Simulation summary

amorphous In-Ga mixed oxide with a molar In-to-Ga ratio of 1:5, Ga atom (bonded to 5 O; 3.38 Å from the defect) at an O vacancy (charge +2; the missing O was bonded to 3 Ga; nearest metals Ga at 2.0 Å, Ga at 2.0 Å, Ga at 2.3 Å, Ga at 2.8 Å and Ga at 3.0 Å) by r2SCAN meta-GGA (remark: not checked against measurements; a learned potential made the glass; without the cell's charged background, about 0.2 eV higher per unit of positive charge; with the core hole its sign may differ) → initial-state Ga 1s binding-energy shift (relative to its element's mean in the defect-free film) -0.12 eV, initial-state Ga 1s binding-energy shift (relative to the same atom without the defect) 0.27 eV
amorphous Ga-Zn mixed oxide with a molar Ga-to-Zn ratio of 5:1, Ga atom (bonded to 4 O; 3.73 Å from the defect) at an O vacancy (charge +2; the missing O was bonded to 2 Ga and 1 Zn; nearest metals Ga at 2.0 Å, Ga at 2.1 Å, Zn at 2.5 Å, Ga at 3.6 Å and Zn at 3.7 Å) by r2SCAN meta-GGA (remark: not checked against measurements; a learned potential made the glass; without the cell's charged background, about 0.2 eV higher per unit of positive charge; with the core hole its sign may differ) → initial-state Ga 1s binding-energy shift (relative to its element's mean in the defect-free film) 0.20 eV, initial-state Ga 1s binding-energy shift (relative to the same atom without the defect) 0.22 eV